First-principles data

HSE run on Si vacancy close to the SiO2/strained Si0.75Ge0.25(001) interface (in-plane lattice constant of Si), 4.8 Å into the Si0.75Ge0.25 from interface 2, at a site bonded to 1 Ge + 3 Si (remark: one site in one model; a nearby site is lower; a lower state of another sort isn't counted; this method missed its lab check) finished: (0/-1) charge transition level above the VBM of Si0.75Ge0.25 = 0.52 eV, CTL (0/-1) depth below the Si0.75Ge0.25 CBM = 0.39 eV, E(0/-1) − EV, with EV of amorphous SiO2 = 4.93 eV, trap level (0/-1) below EC of a-SiO2 = 2.55 eV